Simulation summary

monoclinic HfO2 [P21/c], Se on O's site, on the O site with 3 Hf neighbours at a mean 2.08 Å, net spin 0 μB at charge +2 and 1 μB at charge +1; DFT-HSE06 (remark: it has rearranged away from the named sites; one charge is never the lowest (negative U)); generalised configuration coordinate offset ΔQ between the +2 and +1 charge states: 5.07 amu^½ Å; largest atomic displacement between the +2 and +1 charge states: 0.39 Å
Pb substituting for Cu at the Σ5 (210)[001] symmetric tilt grain boundary in fcc Cu, one Pb atom per 0.14 nm² of boundary, pulled along its normal at 0 K with the lateral lattice held, 30-site bicrystal 3.6 Å across at its narrowest with boundaries 12 Å apart, strain counted from the clean bicrystal's length, tension positive; DFT-r2SCAN; tensile stress at 0% strain: -14.0 GPa; tensile stress at 3% strain: -7.1 GPa; tensile stress at 6% strain: -1.4 GPa; tensile stress at 9% strain: 3.2 GPa; tensile stress at 12% strain: 6.1 GPa; tensile stress at 15% strain: 7.7 GPa
gaseous TiMe4, name: tetramethyltitanium; ωB97M-V without VV10//ωB97X-D3(BJ); dipole moment μ: 0.01 D
gaseous RuHF2, name: difluorohydridoruthenium; B2GP-PLYP-D3(BJ)//ωB97X-D3(BJ) (remark: not checked against measurements); ionisation energy (vertical): 10.73 eV; AIE: 10.57 eV; vertical electron affinity EA_v: 1.87 eV; electron affinity (adiabatic): 1.95 eV; vertical electron detachment energy of the anion: 2.09 eV